Simulation summary

Formula; Space group; Theory; Result
orthorhombic Sr2Ag3Ge; Pmm2, orthorhombic; r2SCAN meta-GGA; density of states at the Fermi energy 0.38 per eV per atom
orthorhombic TaNbNi2B2; Amm2, orthorhombic; r2SCAN meta-GGA; "average Bader charge of Ta 1.47 e; average Bader charge of Nb 1.37 e; average Bader charge of Ni -0.45 e; average Bader charge of B -0.97 e"
tetragonal YZn2In2; I4/mmm, tetragonal; r2SCAN meta-GGA; "interband ε2 at 3 eV 21; interband ε2 at 5 eV 5.4"
MgMnCl6; C2; r²SCAN+U+rVV10; "Mn quadrupolar coupling magnitude 3.77 MHz; maximum manganese nuclear quadrupole resonance (NQR) frequency 1.12 MHz"
triclinic Fe3Cr2Sb(PO4)6; P1, triclinic; r²SCAN+U; "Pugh ratio (K/G) 2.77; longitudinal speed of sound 7.45 km/s; vt 3.68 km/s; Debye-averaged speed of sound 4.13 km/s; Debye temperature 532 K; amorphous limit of the lattice thermal conductivity 1.5 W/(m·K)"
Pd4AuAs; C2/m; r2SCAN meta-GGA; "free-carrier plasma frequency 3.65 eV; √⟨v_F²⟩ 4.57 ×10⁵ m/s; figure of merit ρ0λ 17.9 ×10⁻¹⁶ Ω m²; lowest plasma frequency ωp 2.89 eV; max. plasma freq. 4.34 eV; ρ × λ (best axis) 13.3 ×10⁻¹⁶ Ω m²"
tetragonal Cu5SiSb; P4/mmm, tetragonal; r2SCAN meta-GGA; "Si-site Vzz 3.41 ×10²¹ V/m²; quadrupole asymmetry parameter for silicon 0.00; Sb-site Vzz -13.0 ×10²¹ V/m²; quadrupole asymmetry parameter for antimony 0.00; Sb quadrupolar coupling magnitude 170 MHz; maximum antimony nuclear quadrupole resonance (NQR) frequency 51.1 MHz"
tetragonal Nb2Ru5GaSi2; P4/mbm, tetragonal; r2SCAN meta-GGA; formation enthalpy -0.51 eV atom⁻¹